DFT results

1. ordered Si$_{0.5}$Ge$_{0.5}$ [F$\bar{4}$3m], Si PKA, PKA bonded to 4 Ge, 144-atom supercell, T = 0 K, recoil about 3° off [100] and 53° from the direction to a bonded neighbor, impact parameter 1.8 Å with the Ge atom 4.2 Å ahead, single trajectory at a PKA energy of 18.8 eV: r2SCAN molecular dynamics distance of the struck atom from its site (at 416.15 fs) 5.57 Å, distance of the struck atom from its site (at 622.75 fs) 5.31 Å
2. hafnium oxide, O PKA, monoclinic baddeleyite structure, axes a < b < c, β = 99°, bonded to 4 Hf, 192-atom cell at 0 K, kicked along [1 0.07 0.37], 61° from pointing at a bonded neighbour, on a line that passes 0.9 Å from the O atom 2.8 Å ahead, one trajectory after a recoil of 27.1 eV: r2SCAN molecular dynamics distance of the struck atom from its site (at 28.56 fs) 2.56 Å, distance of the struck atom from its site (at 42.1 fs) 2.33 Å, distance of the struck atom from its site (at 62.23 fs) 2.73 Å, distance of the struck atom from its site (at 95.34 fs) 2.79 Å, distance of the struck atom from its site (at 138.47 fs) 3.14 Å, distance of the struck atom from its site (at 210.56 fs) 3.65 Å